DFT results

1. BaNiCo2Cl8 (P-3): r2SCAN+U ab-plane hole mass 6.5 m_e, c-axis hole effective mass 5.2 m_e
2. Li4MnW3O12 (P2): r2SCAN+U hole effective mass along a direction 4° from [101] 3.5 m_e, m*h,b 11 m_e, hole effective mass along a direction 5° from [10−1] 49 m_e
3. triclinic Bi6ZnO4(AsO4)4 (P1): r2SCAN hole effective mass along a direction 20° from [111] 5.5 m_e, hole effective mass along a direction 12° from [1−11] 8.3 m_e, hole effective mass along a direction 18° from [10−1] 18 m_e
4. rhombohedral CaCe(BO3)2 (R-3): r2SCAN ab-plane hole mass 5.7 m_e, c-axis hole effective mass 6.1 m_e
5. tetragonal Na2HAt (P4/nmm): r2SCAN ab-plane hole mass 2.2 m_e, c-axis hole effective mass 0.73 m_e
6. triclinic C9H10N4O4 (P-1): r2SCAN+rVV10 hole effective mass along a direction 13° from [101] 4.7 m_e, hole effective mass mh* at 6° from the b* axis 13 m_e, hole eff. mass (24° from bc-plane normal) 28 m_e
7. rhombohedral Ba3MnNpS6 (R-3c): r2SCAN+rVV10 ab-plane hole mass 3.0 m_e, c-axis hole effective mass 2.4 m_e
8. Li2CaBr4 (C2/m): r2SCAN+rVV10 hole eff. mass (3° from bc-plane normal) 0.74 m_e, m*h,b 2.0 m_e, hole band mass in a direction inclined at 3° to [001] 6.4 m_e